Pd₂Si (palladium silicide) [P-62m, no. 189], Fe₂P-type crystal, [2-1-10] tensile test, cell otherwise free to relax; RPBE (remark: not checked against measurements); engineering tensile strain at the peak stress: 13.8 %
V-Al compound VAl₃ [I4/mmm, no. 139], D0₂₂, uniaxial tension along [001], other stresses relaxed; RPBE (remark: not checked against measurements; in r2SCAN an instability sets in before the peak); engineering tensile strain at the peak stress: 25 %
BN [P63mc], wurtzite structure, in tension along [2-1-10], other stresses relaxed; PBEsol (remark: not checked against measurements; in r2SCAN an instability sets in before the peak); engineering tensile strain at the peak stress: 25 %
AlN (aluminum nitride) [F-43m, no. 216], under uniaxial tension along [111], all other stress components relaxed; r2SCAN (remark: not checked against measurements); engineering tensile strain at the peak stress: 15 %